Simulation summary

Task: estimate the HSE06 result for AlPtTa (F-43m).
Answer: bulk modulus B 193 GPa

Task: estimate the r2SCAN+rVV10 result for double perovskite MoNiBa₂O₆.
Answer: bulk modulus B 151 GPa